We ran r2SCAN+rVV10 on K<sub>3</sub>C<sub>4</sub>S (space group P-3m1, no. 164) and found that its difference in reflectivity between polarization directions at a wavelength of 1064 nm is 60 points.